According to r2SCAN meta-GGA, NaAg3ZrSeS3 in R3m has a theoretical band-gap energy of 1.68 eV. At the HSE06 hybrid DFT level, Cd4Hg2MgZnTe8 in P1 shows a theoretical band-gap energy of 1.25 eV. At the BEEF-vdW level, a (101) slab of Ta2Ru3Al in P4/mmm (t_film = 11.8 Å) shows a theoretical band-gap energy of 0.00 eV. At the GGA-PBEsol level, a (100) slab of SrAg2GaS4 in I-42m (t_film = 16.8 Å) shows a theoretical band-gap energy of 0.00 eV. At the HSE06 hybrid DFT level, the (10-10) surface of Ag2CrO2 in P-3m1 (5.0 Å film) shows a theoretical band-gap energy of 0.00 eV. At the HSE06 hybrid DFT level, TiV2Ir in F-43m shows a theoretical band-gap energy of 0.00 eV. According to HISS+SOC, a (100) slab of antiperovskite Sr3GeO in Pnma (t_film = 3.5 Å) has a theoretical band-gap energy of 0.33 eV. At the r2SCAN meta-GGA level, Y2Sc2Cu4O4TeSe3 in I4mm shows a theoretical band-gap energy of 1.23 eV.